Relaxed structures from a DFT study of an adlayer of acac on Rh(100)

They can include metastable forms and reference structures, such as a clean host or a free molecule. Learned potentials proposed many of the starting structures, and made any amorphous part.

A slab (C5H7O2Rh125), relaxed in rev-vdW-DF2 with the first 75 atoms held:
139
Lattice="13.4753 0 0 0 13.4753 0 0 0 27.5" pbc="T T F"
Rh 0 0 6
Rh 2.695 0 6
Rh 5.39 0 6
Rh 8.085 0 6
Rh 10.78 0 6
Rh 0 2.695 6
Rh 2.695 2.695 6
Rh 5.39 2.695 6
Rh 8.085 2.695 6
Rh 10.78 2.695 6
Rh 0 5.39 6
Rh 2.695 5.39 6
Rh 5.39 5.39 6
Rh 8.085 5.39 6
Rh 10.78 5.39 6
Rh 0 8.085 6
Rh 2.695 8.085 6
Rh 5.39 8.085 6
Rh 8.085 8.085 6
Rh 10.78 8.085 6
Rh 0 10.78 6
Rh 2.695 10.78 6
Rh 5.39 10.78 6
Rh 8.085 10.78 6
Rh 10.78 10.78 6
Rh 1.348 1.348 7.906
Rh 4.043 1.348 7.906
Rh 6.738 1.348 7.906
Rh 9.433 1.348 7.906
Rh 12.128 1.348 7.906
Rh 1.348 4.043 7.906
Rh 4.043 4.043 7.906
Rh 6.738 4.043 7.906
Rh 9.433 4.043 7.906
Rh 12.128 4.043 7.906
Rh 1.348 6.738 7.906
Rh 4.043 6.738 7.906
Rh 6.738 6.738 7.906
Rh 9.433 6.738 7.906
Rh 12.128 6.738 7.906
Rh 1.348 9.433 7.906
Rh 4.043 9.433 7.906
Rh 6.738 9.433 7.906
Rh 9.433 9.433 7.906
Rh 12.128 9.433 7.906
Rh 1.348 12.128 7.906
Rh 4.043 12.128 7.906
Rh 6.738 12.128 7.906
Rh 9.433 12.128 7.906
Rh 12.128 12.128 7.906
Rh 0 0 9.811
Rh 2.695 0 9.811
Rh 5.39 0 9.811
Rh 8.085 0 9.811
Rh 10.78 0 9.811
Rh 0 2.695 9.811
Rh 2.695 2.695 9.811
Rh 5.39 2.695 9.811
Rh 8.085 2.695 9.811
Rh 10.78 2.695 9.811
Rh 0 5.39 9.811
Rh 2.695 5.39 9.811
Rh 5.39 5.39 9.811
Rh 8.085 5.39 9.811
Rh 10.78 5.39 9.811
Rh 0 8.085 9.811
Rh 2.695 8.085 9.811
Rh 5.39 8.085 9.811
Rh 8.085 8.085 9.811
Rh 10.78 8.085 9.811
Rh 0 10.78 9.811
Rh 2.695 10.78 9.811
Rh 5.39 10.78 9.811
Rh 8.085 10.78 9.811
Rh 10.78 10.78 9.811
Rh 1.352 1.346 11.722
Rh 4.045 1.349 11.729
Rh 6.738 1.349 11.73
Rh 9.431 1.346 11.726
Rh 12.128 1.349 11.722
Rh 1.352 4.044 11.722
Rh 4.045 4.041 11.729
Rh 6.738 4.041 11.73
Rh 9.431 4.044 11.726
Rh 12.128 4.041 11.722
Rh 4.042 6.736 11.724
Rh 6.74 6.735 11.726
Rh 9.441 6.749 11.743
Rh 12.127 6.74 11.737
Rh 1.338 6.753 11.747
Rh 4.038 9.433 11.721
Rh 6.734 9.433 11.718
Rh 9.423 9.433 11.729
Rh 12.122 9.433 11.733
Rh 1.338 12.112 11.747
Rh 4.042 12.13 11.724
Rh 6.74 12.131 11.726
Rh 9.441 12.117 11.743
Rh 12.127 12.126 11.737
Rh 1.328 9.433 11.77
Rh 0.011 0.028 13.546
Rh 0.011 5.362 13.546
Rh 8.065 8.084 13.547
Rh 8.065 10.781 13.547
Rh 2.703 0.001 13.555
Rh 10.779 0.024 13.55
Rh 0.001 2.695 13.553
Rh 2.692 2.695 13.554
Rh 5.391 2.695 13.557
Rh 8.09 2.695 13.556
Rh 10.781 2.695 13.556
Rh 2.703 5.389 13.555
Rh 5.392 5.392 13.555
Rh 8.085 5.392 13.555
Rh 10.779 5.366 13.55
Rh 0.021 8.056 13.63
Rh 2.726 8.082 13.558
Rh 5.392 8.087 13.555
Rh 10.769 8.056 13.641
Rh 0.021 10.81 13.63
Rh 2.726 10.783 13.558
Rh 5.392 10.778 13.555
Rh 10.77 10.809 13.641
Rh 5.392 13.473 13.555
Rh 8.085 13.474 13.555
O 12.902 8.038 15.548
C 10.9 9.432 15.544
O 12.901 10.828 15.547
C 11.584 8.132 15.653
C 11.584 10.733 15.652
H 9.892 9.432 15.966
H 11.254 6.07 16.18
H 11.252 12.795 16.18
H 9.849 7.136 16.516
C 10.945 7.072 16.524
H 9.848 11.729 16.514
C 10.943 11.793 16.524
H 11.308 7.196 17.56
H 11.305 11.668 17.56

A slab (C5H7O2Rh125), relaxed in rev-vdW-DF2 with the first 75 atoms held:
139
Lattice="13.4753 0 0 0 13.4753 0 0 0 27.5" pbc="T T F"
Rh 0 0 6
Rh 2.695 0 6
Rh 5.39 0 6
Rh 8.085 0 6
Rh 10.78 0 6
Rh 0 2.695 6
Rh 2.695 2.695 6
Rh 5.39 2.695 6
Rh 8.085 2.695 6
Rh 10.78 2.695 6
Rh 0 5.39 6
Rh 2.695 5.39 6
Rh 5.39 5.39 6
Rh 8.085 5.39 6
Rh 10.78 5.39 6
Rh 0 8.085 6
Rh 2.695 8.085 6
Rh 5.39 8.085 6
Rh 8.085 8.085 6
Rh 10.78 8.085 6
Rh 0 10.78 6
Rh 2.695 10.78 6
Rh 5.39 10.78 6
Rh 8.085 10.78 6
Rh 10.78 10.78 6
Rh 1.348 1.348 7.906
Rh 4.043 1.348 7.906
Rh 6.738 1.348 7.906
Rh 9.433 1.348 7.906
Rh 12.128 1.348 7.906
Rh 1.348 4.043 7.906
Rh 4.043 4.043 7.906
Rh 6.738 4.043 7.906
Rh 9.433 4.043 7.906
Rh 12.128 4.043 7.906
Rh 1.348 6.738 7.906
Rh 4.043 6.738 7.906
Rh 6.738 6.738 7.906
Rh 9.433 6.738 7.906
Rh 12.128 6.738 7.906
Rh 1.348 9.433 7.906
Rh 4.043 9.433 7.906
Rh 6.738 9.433 7.906
Rh 9.433 9.433 7.906
Rh 12.128 9.433 7.906
Rh 1.348 12.128 7.906
Rh 4.043 12.128 7.906
Rh 6.738 12.128 7.906
Rh 9.433 12.128 7.906
Rh 12.128 12.128 7.906
Rh 0 0 9.811
Rh 2.695 0 9.811
Rh 5.39 0 9.811
Rh 8.085 0 9.811
Rh 10.78 0 9.811
Rh 0 2.695 9.811
Rh 2.695 2.695 9.811
Rh 5.39 2.695 9.811
Rh 8.085 2.695 9.811
Rh 10.78 2.695 9.811
Rh 0 5.39 9.811
Rh 2.695 5.39 9.811
Rh 5.39 5.39 9.811
Rh 8.085 5.39 9.811
Rh 10.78 5.39 9.811
Rh 0 8.085 9.811
Rh 2.695 8.085 9.811
Rh 5.39 8.085 9.811
Rh 8.085 8.085 9.811
Rh 10.78 8.085 9.811
Rh 0 10.78 9.811
Rh 2.695 10.78 9.811
Rh 5.39 10.78 9.811
Rh 8.085 10.78 9.811
Rh 10.78 10.78 9.811
Rh 1.361 1.35 11.741
Rh 9.444 1.34 11.718
Rh 6.735 1.354 11.731
Rh 12.155 1.366 11.746
Rh 1.349 4.037 11.745
Rh 4.04 4.039 11.74
Rh 6.753 4.044 11.723
Rh 9.437 4.044 11.718
Rh 12.13 4.044 11.718
Rh 1.341 6.745 11.722
Rh 4.029 6.718 11.749
Rh 9.426 6.745 11.721
Rh 12.127 6.741 11.721
Rh 1.348 9.438 11.722
Rh 4.042 9.43 11.726
Rh 6.737 9.427 11.73
Rh 9.431 9.434 11.731
Rh 12.124 9.437 11.727
Rh 1.349 12.129 11.724
Rh 4.045 12.125 11.724
Rh 6.742 12.126 11.724
Rh 9.434 12.127 11.729
Rh 12.127 12.133 11.725
Rh 4.033 1.365 11.751
Rh 6.716 6.72 11.75
Rh 8.125 2.689 13.541
Rh 10.783 2.699 13.55
Rh 8.102 5.393 13.548
Rh 10.769 5.393 13.546
Rh 13.447 5.423 13.541
Rh 13.472 8.104 13.548
Rh 5.397 13.456 13.545
Rh 8.091 -0.001 13.553
Rh 10.784 0.003 13.554
Rh 5.466 2.62 13.589
Rh 13.409 2.699 13.618
Rh 2.669 5.435 13.636
Rh 5.394 5.427 13.626
Rh 2.686 8.101 13.553
Rh 5.385 8.09 13.556
Rh 8.084 8.084 13.557
Rh 10.78 8.082 13.554
Rh 0.001 10.782 13.555
Rh 2.694 10.781 13.558
Rh 5.388 10.777 13.554
Rh 8.083 10.78 13.555
Rh 10.783 10.783 13.555
Rh 0.005 13.463 13.551
Rh 2.699 13.459 13.555
Rh 2.829 2.669 13.755
O 1.238 3.119 15.204
O 5.127 3.961 15.152
C 3.848 3.566 15.475
C 1.511 4.37 15.61
C 2.897 4.718 15.615
H 12.944 4.982 16.033
H 3.229 5.568 16.23
H 4.548 1.721 16.37
C 0.484 5.064 16.456
C 3.856 2.542 16.601
H 0.736 6.121 16.601
H 2.855 2.127 16.774
H 0.466 4.562 17.443
H 4.2 3.041 17.525

A slab (C5H7O2Rh125), relaxed in rev-vdW-DF2 with the first 75 atoms held:
139
Lattice="13.4753 0 0 0 13.4753 0 0 0 27.5" pbc="T T F"
Rh 0 0 6
Rh 2.695 0 6
Rh 5.39 0 6
Rh 8.085 0 6
Rh 10.78 0 6
Rh 0 2.695 6
Rh 2.695 2.695 6
Rh 5.39 2.695 6
Rh 8.085 2.695 6
Rh 10.78 2.695 6
Rh 0 5.39 6
Rh 2.695 5.39 6
Rh 5.39 5.39 6
Rh 8.085 5.39 6
Rh 10.78 5.39 6
Rh 0 8.085 6
Rh 2.695 8.085 6
Rh 5.39 8.085 6
Rh 8.085 8.085 6
Rh 10.78 8.085 6
Rh 0 10.78 6
Rh 2.695 10.78 6
Rh 5.39 10.78 6
Rh 8.085 10.78 6
Rh 10.78 10.78 6
Rh 1.348 1.348 7.906
Rh 4.043 1.348 7.906
Rh 6.738 1.348 7.906
Rh 9.433 1.348 7.906
Rh 12.128 1.348 7.906
Rh 1.348 4.043 7.906
Rh 4.043 4.043 7.906
Rh 6.738 4.043 7.906
Rh 9.433 4.043 7.906
Rh 12.128 4.043 7.906
Rh 1.348 6.738 7.906
Rh 4.043 6.738 7.906
Rh 6.738 6.738 7.906
Rh 9.433 6.738 7.906
Rh 12.128 6.738 7.906
Rh 1.348 9.433 7.906
Rh 4.043 9.433 7.906
Rh 6.738 9.433 7.906
Rh 9.433 9.433 7.906
Rh 12.128 9.433 7.906
Rh 1.348 12.128 7.906
Rh 4.043 12.128 7.906
Rh 6.738 12.128 7.906
Rh 9.433 12.128 7.906
Rh 12.128 12.128 7.906
Rh 0 0 9.811
Rh 2.695 0 9.811
Rh 5.39 0 9.811
Rh 8.085 0 9.811
Rh 10.78 0 9.811
Rh 0 2.695 9.811
Rh 2.695 2.695 9.811
Rh 5.39 2.695 9.811
Rh 8.085 2.695 9.811
Rh 10.78 2.695 9.811
Rh 0 5.39 9.811
Rh 2.695 5.39 9.811
Rh 5.39 5.39 9.811
Rh 8.085 5.39 9.811
Rh 10.78 5.39 9.811
Rh 0 8.085 9.811
Rh 2.695 8.085 9.811
Rh 5.39 8.085 9.811
Rh 8.085 8.085 9.811
Rh 10.78 8.085 9.811
Rh 0 10.78 9.811
Rh 2.695 10.78 9.811
Rh 5.39 10.78 9.811
Rh 8.085 10.78 9.811
Rh 10.78 10.78 9.811
Rh 1.349 1.345 11.73
Rh 4.048 1.338 11.714
Rh 9.439 1.341 11.721
Rh 6.727 1.363 11.749
Rh 1.333 4.038 11.727
Rh 4.052 4.047 11.715
Rh 6.745 4.04 11.731
Rh 9.435 4.04 11.725
Rh 12.125 4.04 11.738
Rh 1.325 6.749 11.724
Rh 4.041 6.745 11.73
Rh 9.427 6.742 11.726
Rh 1.345 9.443 11.72
Rh 4.046 9.438 11.723
Rh 6.738 9.424 11.733
Rh 9.43 9.432 11.73
Rh 12.122 9.436 11.727
Rh 1.349 12.129 11.723
Rh 4.045 12.122 11.725
Rh 6.742 12.129 11.728
Rh 9.434 12.127 11.73
Rh 12.126 12.136 11.729
Rh 12.157 1.373 11.763
Rh 6.709 6.709 11.771
Rh 12.138 6.723 11.75
Rh 2.677 5.444 13.53
Rh 2.692 8.119 13.544
Rh 5.39 13.463 13.548
Rh 8.091 0 13.556
Rh 10.781 0.002 13.558
Rh 0.034 2.634 13.634
Rh 5.414 2.639 13.614
Rh 2.749 2.728 13.577
Rh 8.109 2.689 13.553
Rh 10.773 2.692 13.558
Rh 5.364 5.381 13.647
Rh 8.093 5.386 13.559
Rh 10.757 5.393 13.552
Rh 13.454 5.457 13.633
Rh -0.001 8.121 13.551
Rh 5.381 8.089 13.562
Rh 8.084 8.08 13.559
Rh 10.777 8.085 13.558
Rh 0.001 10.789 13.556
Rh 2.694 10.787 13.557
Rh 5.391 10.778 13.557
Rh 8.084 10.779 13.556
Rh 10.781 10.781 13.556
Rh 0.012 13.464 13.557
Rh 2.699 13.469 13.551
O 4.799 3.867 15.182
O 0.312 4.026 15.3
C 3.451 3.563 15.399
C 2.646 4.817 15.528
C 1.205 4.911 15.697
H 3.184 5.609 16.073
H 3.864 1.612 16.262
C 3.261 2.506 16.475
H 13.1 6.157 16.488
H 2.204 2.215 16.553
H 1.264 6.884 16.588
C 0.689 5.951 16.663
H 3.584 2.924 17.446
H 0.805 5.556 17.689

A slab (C5H7O2Rh125), relaxed in rev-vdW-DF2 with the first 75 atoms held:
139
Lattice="13.4753 0 0 0 13.4753 0 0 0 27.5" pbc="T T F"
Rh 0 0 6
Rh 2.695 0 6
Rh 5.39 0 6
Rh 8.085 0 6
Rh 10.78 0 6
Rh 0 2.695 6
Rh 2.695 2.695 6
Rh 5.39 2.695 6
Rh 8.085 2.695 6
Rh 10.78 2.695 6
Rh 0 5.39 6
Rh 2.695 5.39 6
Rh 5.39 5.39 6
Rh 8.085 5.39 6
Rh 10.78 5.39 6
Rh 0 8.085 6
Rh 2.695 8.085 6
Rh 5.39 8.085 6
Rh 8.085 8.085 6
Rh 10.78 8.085 6
Rh 0 10.78 6
Rh 2.695 10.78 6
Rh 5.39 10.78 6
Rh 8.085 10.78 6
Rh 10.78 10.78 6
Rh 1.348 1.348 7.906
Rh 4.043 1.348 7.906
Rh 6.738 1.348 7.906
Rh 9.433 1.348 7.906
Rh 12.128 1.348 7.906
Rh 1.348 4.043 7.906
Rh 4.043 4.043 7.906
Rh 6.738 4.043 7.906
Rh 9.433 4.043 7.906
Rh 12.128 4.043 7.906
Rh 1.348 6.738 7.906
Rh 4.043 6.738 7.906
Rh 6.738 6.738 7.906
Rh 9.433 6.738 7.906
Rh 12.128 6.738 7.906
Rh 1.348 9.433 7.906
Rh 4.043 9.433 7.906
Rh 6.738 9.433 7.906
Rh 9.433 9.433 7.906
Rh 12.128 9.433 7.906
Rh 1.348 12.128 7.906
Rh 4.043 12.128 7.906
Rh 6.738 12.128 7.906
Rh 9.433 12.128 7.906
Rh 12.128 12.128 7.906
Rh 0 0 9.811
Rh 2.695 0 9.811
Rh 5.39 0 9.811
Rh 8.085 0 9.811
Rh 10.78 0 9.811
Rh 0 2.695 9.811
Rh 2.695 2.695 9.811
Rh 5.39 2.695 9.811
Rh 8.085 2.695 9.811
Rh 10.78 2.695 9.811
Rh 0 5.39 9.811
Rh 2.695 5.39 9.811
Rh 5.39 5.39 9.811
Rh 8.085 5.39 9.811
Rh 10.78 5.39 9.811
Rh 0 8.085 9.811
Rh 2.695 8.085 9.811
Rh 5.39 8.085 9.811
Rh 8.085 8.085 9.811
Rh 10.78 8.085 9.811
Rh 0 10.78 9.811
Rh 2.695 10.78 9.811
Rh 5.39 10.78 9.811
Rh 8.085 10.78 9.811
Rh 10.78 10.78 9.811
Rh 4.045 1.345 11.724
Rh 9.43 1.344 11.73
Rh 12.137 1.331 11.718
Rh 4.036 4.042 11.723
Rh 6.73 4.044 11.73
Rh 9.423 4.049 11.729
Rh 12.14 4.05 11.72
Rh 1.341 6.732 11.729
Rh 4.043 6.744 11.723
Rh 6.75 6.725 11.745
Rh 9.427 6.733 11.739
Rh 12.111 6.73 11.743
Rh 1.35 9.431 11.727
Rh 4.041 9.434 11.732
Rh 6.732 9.435 11.724
Rh 9.431 9.432 11.724
Rh 12.127 9.428 11.725
Rh 1.351 12.13 11.728
Rh 4.045 12.127 11.728
Rh 6.736 12.134 11.729
Rh 9.432 12.121 11.722
Rh 12.131 12.117 11.722
Rh 1.336 1.363 11.759
Rh 6.763 1.373 11.761
Rh 1.337 4.026 11.754
Rh 10.81 2.667 13.528
Rh 5.365 5.394 13.549
Rh 8.08 8.111 13.549
Rh 10.782 13.447 13.545
Rh 2.705 -0.001 13.558
Rh 5.391 0.002 13.558
Rh 2.724 2.694 13.566
Rh 5.379 2.697 13.556
Rh 8.098 2.663 13.627
Rh 0.013 5.411 13.551
Rh 2.701 5.394 13.557
Rh 8.049 5.448 13.607
Rh 10.79 5.398 13.644
Rh 2.692 8.08 13.555
Rh 5.388 8.088 13.557
Rh 10.777 8.101 13.557
Rh 13.472 8.093 13.556
Rh 0 10.771 13.555
Rh 2.694 10.782 13.555
Rh 5.392 10.782 13.556
Rh 8.086 10.785 13.555
Rh 10.78 10.773 13.556
Rh 0.004 13.447 13.553
Rh 8.091 13.467 13.555
Rh 0.013 2.686 13.652
O 8.476 4.122 15.257
O 12.706 2.767 15.519
C 11.371 2.91 15.543
C 10.911 4.336 15.539
C 9.557 4.813 15.638
H 11.652 4.989 16.029
H 10.926 0.892 16.169
H 8.342 6.482 16.29
C 10.658 1.925 16.447
H 9.567 2.041 16.4
C 9.263 5.958 16.58
H 10.093 6.677 16.607
H 10.995 2.095 17.485
H 9.121 5.546 17.595

A slab (C5H7O2Rh125), relaxed in rev-vdW-DF2 with the first 75 atoms held:
139
Lattice="13.4753 0 0 0 13.4753 0 0 0 27.5" pbc="T T F"
Rh 0 0 6
Rh 2.695 0 6
Rh 5.39 0 6
Rh 8.085 0 6
Rh 10.78 0 6
Rh 0 2.695 6
Rh 2.695 2.695 6
Rh 5.39 2.695 6
Rh 8.085 2.695 6
Rh 10.78 2.695 6
Rh 0 5.39 6
Rh 2.695 5.39 6
Rh 5.39 5.39 6
Rh 8.085 5.39 6
Rh 10.78 5.39 6
Rh 0 8.085 6
Rh 2.695 8.085 6
Rh 5.39 8.085 6
Rh 8.085 8.085 6
Rh 10.78 8.085 6
Rh 0 10.78 6
Rh 2.695 10.78 6
Rh 5.39 10.78 6
Rh 8.085 10.78 6
Rh 10.78 10.78 6
Rh 1.348 1.348 7.906
Rh 4.043 1.348 7.906
Rh 6.738 1.348 7.906
Rh 9.433 1.348 7.906
Rh 12.128 1.348 7.906
Rh 1.348 4.043 7.906
Rh 4.043 4.043 7.906
Rh 6.738 4.043 7.906
Rh 9.433 4.043 7.906
Rh 12.128 4.043 7.906
Rh 1.348 6.738 7.906
Rh 4.043 6.738 7.906
Rh 6.738 6.738 7.906
Rh 9.433 6.738 7.906
Rh 12.128 6.738 7.906
Rh 1.348 9.433 7.906
Rh 4.043 9.433 7.906
Rh 6.738 9.433 7.906
Rh 9.433 9.433 7.906
Rh 12.128 9.433 7.906
Rh 1.348 12.128 7.906
Rh 4.043 12.128 7.906
Rh 6.738 12.128 7.906
Rh 9.433 12.128 7.906
Rh 12.128 12.128 7.906
Rh 0 0 9.811
Rh 2.695 0 9.811
Rh 5.39 0 9.811
Rh 8.085 0 9.811
Rh 10.78 0 9.811
Rh 0 2.695 9.811
Rh 2.695 2.695 9.811
Rh 5.39 2.695 9.811
Rh 8.085 2.695 9.811
Rh 10.78 2.695 9.811
Rh 0 5.39 9.811
Rh 2.695 5.39 9.811
Rh 5.39 5.39 9.811
Rh 8.085 5.39 9.811
Rh 10.78 5.39 9.811
Rh 0 8.085 9.811
Rh 2.695 8.085 9.811
Rh 5.39 8.085 9.811
Rh 8.085 8.085 9.811
Rh 10.78 8.085 9.811
Rh 0 10.78 9.811
Rh 2.695 10.78 9.811
Rh 5.39 10.78 9.811
Rh 8.085 10.78 9.811
Rh 10.78 10.78 9.811
Rh 1.358 1.341 11.729
Rh 4.051 1.347 11.73
Rh 6.745 1.348 11.723
Rh 12.115 1.34 11.72
Rh 1.351 4.047 11.729
Rh 6.735 4.046 11.724
Rh 12.118 4.06 11.717
Rh 1.349 6.745 11.721
Rh 4.044 6.731 11.729
Rh 6.735 6.738 11.728
Rh 9.429 6.736 11.727
Rh 12.124 6.749 11.722
Rh 1.349 9.434 11.724
Rh 4.048 9.431 11.724
Rh 6.739 9.432 11.731
Rh 9.431 9.434 11.727
Rh 12.129 9.438 11.725
Rh 1.353 12.133 11.74
Rh 4.031 12.14 11.745
Rh 6.737 12.122 11.723
Rh 9.439 12.133 11.729
Rh 12.145 12.136 11.743
Rh 9.443 1.364 11.754
Rh 4.018 4.017 11.761
Rh 9.444 4.027 11.759
Rh 13.445 2.724 13.526
Rh 13.473 5.42 13.544
Rh 2.7 10.755 13.549
Rh 5.415 13.472 13.549
Rh 2.683 2.727 13.627
Rh 5.401 2.693 13.556
Rh 8.056 2.696 13.566
Rh 2.689 5.399 13.555
Rh 5.39 5.389 13.558
Rh 8.075 5.392 13.558
Rh 10.777 5.419 13.553
Rh 0 8.093 13.556
Rh 2.694 8.081 13.555
Rh 5.388 8.083 13.556
Rh 8.086 8.084 13.555
Rh 10.781 8.094 13.555
Rh 0.003 10.765 13.557
Rh 5.392 10.778 13.557
Rh 8.089 10.786 13.555
Rh 10.784 10.773 13.556
Rh 2.731 13.418 13.607
Rh 8.079 13.472 13.557
Rh 10.767 13.455 13.551
Rh 13.465 13.469 13.646
Rh 10.767 2.705 13.652
O 2.304 1.268 15.257
C 13.342 1.063 15.54
C 12.884 2.489 15.541
O 11.548 2.632 15.519
C 1.22 0.582 15.639
H 12.599 0.412 16.027
H 13.323 4.51 16.159
H 2.432 12.388 16.296
H 1.213 3.368 16.388
C 0.122 3.479 16.439
H 0.679 12.193 16.606
C 1.509 12.912 16.581
H 13.264 3.313 17.479
H 1.645 13.325 17.597

A slab (C10H14O4Rh125), relaxed in rev-vdW-DF2 with the first 75 atoms held:
153
Lattice="13.4753 0 0 0 13.4753 0 0 0 27.5" pbc="T T F"
Rh 0 0 6
Rh 2.695 0 6
Rh 5.39 0 6
Rh 8.085 0 6
Rh 10.78 0 6
Rh 0 2.695 6
Rh 2.695 2.695 6
Rh 5.39 2.695 6
Rh 8.085 2.695 6
Rh 10.78 2.695 6
Rh 0 5.39 6
Rh 2.695 5.39 6
Rh 5.39 5.39 6
Rh 8.085 5.39 6
Rh 10.78 5.39 6
Rh 0 8.085 6
Rh 2.695 8.085 6
Rh 5.39 8.085 6
Rh 8.085 8.085 6
Rh 10.78 8.085 6
Rh 0 10.78 6
Rh 2.695 10.78 6
Rh 5.39 10.78 6
Rh 8.085 10.78 6
Rh 10.78 10.78 6
Rh 1.348 1.348 7.906
Rh 4.043 1.348 7.906
Rh 6.738 1.348 7.906
Rh 9.433 1.348 7.906
Rh 12.128 1.348 7.906
Rh 1.348 4.043 7.906
Rh 4.043 4.043 7.906
Rh 6.738 4.043 7.906
Rh 9.433 4.043 7.906
Rh 12.128 4.043 7.906
Rh 1.348 6.738 7.906
Rh 4.043 6.738 7.906
Rh 6.738 6.738 7.906
Rh 9.433 6.738 7.906
Rh 12.128 6.738 7.906
Rh 1.348 9.433 7.906
Rh 4.043 9.433 7.906
Rh 6.738 9.433 7.906
Rh 9.433 9.433 7.906
Rh 12.128 9.433 7.906
Rh 1.348 12.128 7.906
Rh 4.043 12.128 7.906
Rh 6.738 12.128 7.906
Rh 9.433 12.128 7.906
Rh 12.128 12.128 7.906
Rh 0 0 9.811
Rh 2.695 0 9.811
Rh 5.39 0 9.811
Rh 8.085 0 9.811
Rh 10.78 0 9.811
Rh 0 2.695 9.811
Rh 2.695 2.695 9.811
Rh 5.39 2.695 9.811
Rh 8.085 2.695 9.811
Rh 10.78 2.695 9.811
Rh 0 5.39 9.811
Rh 2.695 5.39 9.811
Rh 5.39 5.39 9.811
Rh 8.085 5.39 9.811
Rh 10.78 5.39 9.811
Rh 0 8.085 9.811
Rh 2.695 8.085 9.811
Rh 5.39 8.085 9.811
Rh 8.085 8.085 9.811
Rh 10.78 8.085 9.811
Rh 0 10.78 9.811
Rh 2.695 10.78 9.811
Rh 5.39 10.78 9.811
Rh 8.085 10.78 9.811
Rh 10.78 10.78 9.811
Rh 1.353 1.347 11.72
Rh 4.043 1.347 11.724
Rh 9.436 1.346 11.716
Rh 6.737 1.351 11.72
Rh 12.131 1.35 11.72
Rh 1.353 4.043 11.72
Rh 4.043 4.043 11.724
Rh 6.737 4.04 11.72
Rh 9.436 4.045 11.716
Rh 12.131 4.04 11.72
Rh 4.053 6.749 11.738
Rh 6.739 6.737 11.733
Rh 12.128 6.739 11.732
Rh 1.34 6.752 11.742
Rh 4.031 9.433 11.721
Rh 6.726 9.433 11.723
Rh 12.122 9.433 11.724
Rh 1.34 12.114 11.742
Rh 4.053 12.117 11.738
Rh 6.739 12.128 11.733
Rh 12.128 12.127 11.732
Rh 9.432 6.76 11.752
Rh 1.322 9.433 11.759
Rh 9.402 9.433 11.75
Rh 9.432 12.106 11.752
Rh 0.013 0.026 13.544
Rh 5.392 0.022 13.549
Rh 8.095 0.029 13.541
Rh 10.786 0.025 13.547
Rh 0.013 5.364 13.544
Rh 5.392 5.368 13.549
Rh 8.095 5.361 13.541
Rh 10.786 5.365 13.548
Rh 0.002 2.695 13.553
Rh 2.698 2.695 13.553
Rh 5.391 2.695 13.555
Rh 8.09 2.695 13.551
Rh 10.779 2.695 13.552
Rh 2.704 5.392 13.552
Rh 0.024 8.054 13.636
Rh 2.706 8.083 13.55
Rh 5.386 8.058 13.647
Rh 8.085 8.055 13.605
Rh 10.797 8.056 13.625
Rh 0.024 10.812 13.636
Rh 2.706 10.783 13.55
Rh 5.387 10.808 13.647
Rh 8.085 10.81 13.605
Rh 10.797 10.81 13.625
Rh 2.704 13.474 13.552
C 10.888 9.434 15.524
O 7.551 8.048 15.551
O 12.893 8.039 15.556
C 11.574 8.135 15.645
C 5.544 9.434 15.561
C 11.576 10.733 15.645
O 7.553 10.817 15.551
O 12.895 10.827 15.556
C 6.228 8.134 15.653
C 6.229 10.733 15.653
H 9.866 9.435 15.918
H 4.537 9.434 15.986
H 5.902 6.065 16.16
H 11.222 6.072 16.156
H 5.907 12.802 16.16
H 11.225 12.797 16.152
H 4.499 7.125 16.515
C 5.595 7.064 16.517
C 10.912 7.075 16.499
H 9.817 7.152 16.474
H 4.5 11.746 16.512
H 9.82 11.717 16.475
C 5.597 11.804 16.516
C 10.915 11.794 16.498
H 11.262 7.191 17.541
H 11.267 11.68 17.54
H 5.962 7.178 17.553
H 5.962 11.689 17.553
